Computed values

When rhombohedral ScCe3Tl4S8 [R-3m, rhombohedral] is calculated with r2SCAN+rVV10, the volume is 27 Å³/atom.
We ran r2SCAN+U on monoclinic NiCu2O4 [C2/c, monoclinic] and found that its volume is 10 Å³/atom.